First-principles data

| formula | space group | functional | remark | energy of mixing from Al4PAsSb2 and In4PAsSb2 in the Amm2 structure [meV/atom] |
|---|---|---|---|---|
| AlIn₃PAsSb₂ | Amm2, No. 38 | DFT-LDA | doubtful: it includes the strain energy of another functional's geometry | 13.85 |
| Al₃InPAsSb₂ | Amm2, No. 38 | DFT-LDA | doubtful: it includes the strain energy of another functional's geometry | 13.98 |